S2 Sn1 (space group No. 166) (temperature: 600, doping: 20) was studied in DFT-r2SCAN, where its electron power factor ratio, most favorable axis to randomly oriented grains equals 1.21.